formula; space group; functional; remark; result
CaHfSb2; No. 160; GGA-PBEsol; without LO-TO splitting; top optical phonon 194 cm-1
ZrZn5Ga; No. 123; HSE; -; energy of formation -0.02 eV/atom